Computed values

| Formula | Space group | System | Functional | Remark | A<sub>iso</sub>(⁶⁹Ga) [MHz] | Axial hyperfine coupling constant b of ⁶⁹Ga (with A∥ = a + 2b) [MHz] |
|---|---|---|---|---|---|---|
| wurtzite GaN | P63mc | Mn on Ga's site next to interstitial F, charge +1, spin 1, about Cs symmetry, nucleus: Ga with 4 N at 1.93 to 1.98 Å, 3.23 Å from the atom with the most spin, mean of 2 alike | r2SCAN on HSE06 geometries | may be spin-contaminated; the isotropic part lacks core polarization; in a test radical the isotropic part was over 25% off the all-electron value | 30.8 | 0.99 |